r2SCAN-D4//ωB97X-D3(BJ) predicts that the gas-phase dissociative ionization e⁻ + MoMe(CO)2 → MoMe(CO) + CO⁺ + 2 e⁻ (remark: not checked against measurements) has a thermodynamic threshold (T = 0 K) of 15.90 eV. CCSD(T)//ωB97X-D3(BJ) predicts that dissociative ionization of gaseous MoO2FCl into MoOFCl + O⁺ + 2 e⁻ by electron impact (remark: not checked against measurements; a large triples correction) has a thermodynamic threshold (T = 0 K) of 19.78 eV.